Computed values

BiGa2RuO8 in Cmmm
functional: DFT-r2SCAN
number of 4p electrons per gallium atom in filled states: 0.7
gallium 4p band centre (filled states only, valence band top at zero): -4.49 eV
number of 4d electrons per ruthenium atom in filled states: 5.6
ruthenium 4d band centre (filled states only, valence band top at zero): -3.84 eV
number of 2p electrons per oxygen atom in filled states: 4.9
oxygen 2p band centre (filled states only, valence band top at zero): -3.32 eV

Eu2FeVO6 in P21/c
functional: r2SCAN+U
number of 3d electrons per vanadium atom in filled states: 2.9
vanadium 3d band centre (filled states only, Fermi level at zero): -4.21 eV
number of 2p electrons per oxygen atom in filled states: 4.9
oxygen 2p band centre (filled states only, Fermi level at zero): -4.24 eV

trigonal CrSeCl in P3m1
functional: r2SCAN+rVV10
number of 3d electrons per chromium atom in filled states: 4.7
chromium 3d band centre (filled states only, valence band top at zero): -1.64 eV
number of 4p electrons per selenium atom in filled states: 4.5
selenium 4p band centre (filled states only, valence band top at zero): -1.90 eV
number of 3p electrons per chlorine atom in filled states: 5.4
chlorine 3p band centre (filled states only, valence band top at zero): -3.95 eV

monoclinic C12H10MnN4O10 in C2/c
functional: r2SCAN+rVV10
number of 2p electrons per nitrogen atom in filled states: 3.3
nitrogen 2p band centre (filled states only, valence band top at zero): -5.69 eV
number of 1s electrons per hydrogen atom in filled states: 0.5
hydrogen 1s band centre (filled states only, valence band top at zero): -8.38 eV

monoclinic Ti2Ta4Al3C3 (titanium tantalum aluminum carbide) in C2/c
functional: DFT-r2SCAN
number of 2p electrons per carbon atom in filled states: 3.3
carbon 2p band centre (filled states only, Fermi level at zero): -4.63 eV

tetragonal Ni7Si2Sb in I4/mmm
functional: DFT-r2SCAN
number of 5p electrons per antimony atom in filled states: 3.6
antimony 5p band centre (filled states only, Fermi level at zero): -5.25 eV

monoclinic LiAc2RuO6 (lithium actinium ruthenium oxide) in C2/m
functional: DFT-r2SCAN
number of 2p electrons per oxygen atom in filled states: 4.8
oxygen 2p band centre (filled states only, valence band top at zero): -2.62 eV

triclinic C8H12BrNO3 in P1
functional: r2SCAN+rVV10
number of 2p electrons per carbon atom in filled states: 2.7
carbon 2p band centre (filled states only, valence band top at zero): -5.30 eV
number of 1s electrons per hydrogen atom in filled states: 0.7
hydrogen 1s band centre (filled states only, valence band top at zero): -5.31 eV
number of 2p electrons per oxygen atom in filled states: 4.5
oxygen 2p band centre (filled states only, valence band top at zero): -3.43 eV

monoclinic BaMoO6Se in P2_1/c
functional: DFT-r2SCAN
number of 5p electrons per barium atom in filled states: 5.9
barium 5p band centre (filled states only, valence band top at zero): -10.38 eV
number of 4d electrons per molybdenum atom in filled states: 3.4
molybdenum 4d band centre (filled states only, valence band top at zero): -3.89 eV
number of 4p electrons per selenium atom in filled states: 2.1
selenium 4p band centre (filled states only, valence band top at zero): -4.65 eV

monoclinic HfFe5P3 (hafnium iron phosphide) in P2_1/m
functional: DFT-r2SCAN
number of 5d electrons per hafnium atom in filled states: 3.3
hafnium 5d band centre (filled states only, Fermi level at zero): -3.61 eV
number of 3d electrons per iron atom in filled states: 6.9
iron 3d band centre (filled states only, Fermi level at zero): -2.65 eV
number of 3p electrons per phosphorus atom in filled states: 3.8
phosphorus 3p band centre (filled states only, Fermi level at zero): -5.68 eV

orthorhombic Al2K2Si3O10 in Fdd2
functional: DFT-r2SCAN
number of 3p electrons per potassium atom in filled states: 6.0
potassium 3p band centre (filled states only, valence band top at zero): -11.32 eV
number of 3p electrons per aluminum atom in filled states: 0.7
aluminum 3p band centre (filled states only, valence band top at zero): -3.33 eV
number of 3p electrons per silicon atom in filled states: 0.9
silicon 3p band centre (filled states only, valence band top at zero): -4.01 eV

tetragonal intermetallic NbPt5Al in P4/mmm
functional: DFT-r2SCAN
number of 4d electrons per niobium atom in filled states: 4.0
niobium 4d band centre (filled states only, Fermi level at zero): -4.17 eV
number of 5d electrons per platinum atom in filled states: 9.0
platinum 5d band centre (filled states only, Fermi level at zero): -4.13 eV
number of 3p electrons per aluminum atom in filled states: 2.3
aluminum 3p band centre (filled states only, Fermi level at zero): -4.55 eV

tetragonal PtCrTaO6 (platinum chromium tantalum oxide) in P4_2nm
functional: r2SCAN+U
number of 2p electrons per oxygen atom in filled states: 4.9
oxygen 2p band centre (filled states only, valence band top at zero): -3.98 eV

monoclinic Ca3PuHf2N6 (calcium plutonium hafnium nitride) in C2/m
functional: DFT-r2SCAN
number of 2p electrons per nitrogen atom in filled states: 4.3
nitrogen 2p band centre (filled states only, valence band top at zero): -2.82 eV

rhombohedral intermetallic Ca2Y2Zn3 in R-3m
functional: DFT-r2SCAN
number of 4d electrons per yttrium atom in filled states: 2.7
yttrium 4d band centre (filled states only, Fermi level at zero): -1.54 eV
number of 3d electrons per zinc atom in filled states: 10
zinc 3d band centre (filled states only, Fermi level at zero): -7.20 eV

monoclinic Pd3SnSb (palladium tin antimonide) in Cm
functional: DFT-r2SCAN
number of 5s electrons per antimony atom in filled states: 1.6
antimony 5s band centre (filled states only, Fermi level at zero): -9.82 eV
number of 5p electrons per antimony atom in filled states: 3.3
antimony 5p band centre (filled states only, Fermi level at zero): -3.62 eV

hexagonal intermetallic ScNi2In in P6_3/mmc
functional: DFT-r2SCAN
number of 5p electrons per indium atom in filled states: 2.5
indium 5p band centre (filled states only, Fermi level at zero): -3.02 eV

χ-Fe5C2
functional: DFT-r2SCAN
number of 3d electrons per iron atom in filled states: 6.6
iron 3d band centre (filled states only, Fermi level at zero): -2.99 eV
number of 2p electrons per carbon atom in filled states: 3.5
carbon 2p band centre (filled states only, Fermi level at zero): -5.75 eV

CsKGeSe2S in C2/m
functional: r2SCAN+rVV10
number of 5p electrons per cesium atom in filled states: 6.0
cesium 5p band centre (filled states only, valence band top at zero): -7.67 eV
number of 3p electrons per potassium atom in filled states: 6.0
potassium 3p band centre (filled states only, valence band top at zero): -13.08 eV
number of 4s electrons per germanium atom in filled states: 1.2
germanium 4s band centre (filled states only, valence band top at zero): -9.32 eV

orthorhombic intermetallic Ti4AgIn in Cmmm
functional: DFT-r2SCAN
number of 3d electrons per titanium atom in filled states: 2.9
titanium 3d band centre (filled states only, Fermi level at zero): -1.31 eV
number of 4d electrons per silver atom in filled states: 9.7
silver 4d band centre (filled states only, Fermi level at zero): -5.32 eV
number of 5s electrons per indium atom in filled states: 1.3
indium 5s band centre (filled states only, Fermi level at zero): -6.09 eV

W2RhB2 in Immm
functional: DFT-r2SCAN
number of 5d electrons per tungsten atom in filled states: 4.9
tungsten 5d band centre (filled states only, Fermi level at zero): -3.68 eV
number of 4d electrons per rhodium atom in filled states: 8.1
rhodium 4d band centre (filled states only, Fermi level at zero): -4.07 eV
number of 2p electrons per boron atom in filled states: 2.6
boron 2p band centre (filled states only, Fermi level at zero): -5.35 eV

orthorhombic intermetallic Y11Co4Ga9 in Cmmm
functional: DFT-r2SCAN
number of 4d electrons per yttrium atom in filled states: 2.2
yttrium 4d band centre (filled states only, Fermi level at zero): -2.01 eV
number of 3d electrons per cobalt atom in filled states: 7.9
cobalt 3d band centre (filled states only, Fermi level at zero): -1.62 eV
number of 4s electrons per gallium atom in filled states: 1.2
gallium 4s band centre (filled states only, Fermi level at zero): -6.39 eV

tetragonal intermetallic Sc2NbZn in P4/mmm
functional: DFT-r2SCAN
number of 3d electrons per scandium atom in filled states: 2.0
scandium 3d band centre (filled states only, Fermi level at zero): -1.45 eV
number of 4d electrons per niobium atom in filled states: 4.4
niobium 4d band centre (filled states only, Fermi level at zero): -1.44 eV
number of 3d electrons per zinc atom in filled states: 9.9
zinc 3d band centre (filled states only, Fermi level at zero): -7.35 eV

Ca4SnSb in P4/mmm
functional: DFT-r2SCAN
number of 5p electrons per antimony atom in filled states: 5.0
antimony 5p band centre (filled states only, Fermi level at zero): -3.10 eV